DFT results

According to Hartree-Fock, orthorhombic Mg₂Pb₄S₅Se (Pmm2) has a volume of 29 Å³ per atom.
At the r2SCAN+D3(BJ) level, YSi2TaSe8 (I-4m2) shows a volume of 25 Å³ per atom.
According to r2SCAN meta-GGA, cubic nickel orthogermanate (Fd-3m) (at 12 gigapascals) has a volume of 9 Å³ per atom.
According to PET-OMAD-S (machine-learned potential), trigonal Ge₅S₄Se₂Sn (P-3m1) has a volume of 21 Å³ per atom.
At the r2SCAN+rVV10 level, trigonal Ca₂FeO₃ (P-3m1) shows a volume of 12 Å³ per atom.
According to HSE06 hybrid DFT, Sn3Ge2C (I-4m2) (+1% uniaxial strain along [001]) has a volume of 24 Å³ per atom.
At the r2SCAN+SOC level, tetragonal Ga₅IrTa (P4/mmm) shows a volume of 16 Å³ per atom.
At the PET-MAD-S 1.6 (machine-learned potential) level, SrTiV2O8 (P-3m1) shows a volume of 15 Å³ per atom.
According to PET-OMAD-S (machine-learned potential), LiAs3 (C2/m) has a volume of 19 Å³ per atom.
At the HSE12 level, Pb4CGe3 (P-4m2) shows a volume of 28 Å³ per atom.
According to DFT (PBEsol), C15 Laves phase BaPd₂ (Fd-3m) has a volume of 21 Å³ per atom.
According to r2SCAN meta-GGA, orthorhombic LuMgNO (Pmma) has a volume of 14 Å³ per atom.